Simulation summary

Q: What does PBEsol ΔSCF on r2SCAN+rVV10 geometries give for a surface Cu atom (bonded to H and O, and to Si of the adsorbate; 0.6 Å below the adsorbate-free surface's top heavy atom) beside reacted SiH4 (split into SiH3 (on Cu and O) and H (on Cu)) on clean (111)-oriented Cu₂O surface (coverage 0.81 per nm²) (remark: its lab check passed, but had no case like this; another termination may be more stable; the surface is metastable, as it has a lower form; includes a rearrangement of the slab; its calibration, in a metal, may not carry over; other products may be lower; less sure for a transition metal in a compound)?
A: The BE(Cu 2p3/2) relative to E_vac of the surface prior to adsorption (single-line experimental calibration) is 938.09 eV.

Task: estimate the PBEsol ΔSCF on r2SCAN+rVV10 geometries result for a surface Cu atom (bonded to H and 9 Cu, and to Si of the adsorbate; level with the adsorbate-free surface's top heavy atom; one of 2 alike) beside intact adsorbed SiH3(NEt2) on adsorbate-free Cu(111) (coverage 1.14 per nm²) (remark: its lab check passed, but had no case like this).
Answer: Cu 2p3/2 core-level binding energy (CLBE, Fermi-level reference, aligned to one measured peak) 933.40 eV and EB(Cu 2p3/2) − EB(substrate Cu 2p3/2) 0.59 eV